{"formula": "Ba2Pd4SbAs3", "sg": "P-4m2", "xc": "r²SCAN", "E_f [eV atom⁻¹]": -0.82}
{"formula": "MgMoPd6", "sg": "P4/mmm", "xc": "r²SCAN", "fractional change in magnetic moment per fractional change in volume": 3.46, "bulk modulus under hydrostatic loading [GPa]": 175}
{"formula": "Y3In3TiTe8", "sg": "R-3m", "xc": "r²SCAN+rVV10", "bulk modulus K [GPa]": 31}
{"formula": "Ho2Si4CN6", "sg": "P21/c", "xc": "r²SCAN", "average volume per atom [Å³ per atom]": 11.6}